DFT results

rhodium platinum antimonide (RhPt3Sb4) (space group P2/m)
functional: r²SCAN
formation enthalpy: -0.45 eV/atom

PdAuZn5 intermetallic (space group P4/mmm)
functional: r²SCAN
Vzz(Pd): -0.46 ×10²¹ V/m²
EFG asymmetry parameter η at the Pd site: 0.00
size of the Pd NMR quadrupolar coupling CQ: 7.28 MHz
position of the highest-frequency peak in the palladium NQR spectrum: 2.18 MHz

Zr2Co6C (space group Fm-3m)
functional: r²SCAN
ε′(633 nm): 14
optical dielectric constant (imaginary part, 633 nm): 32

MgZn6Ga intermetallic (space group Pmm2)
functional: r²SCAN
remark: elastically unstable
elastic modulus c44: -2.5 GPa
elastic modulus c55: 14.2 GPa
elastic modulus c66: 47.3 GPa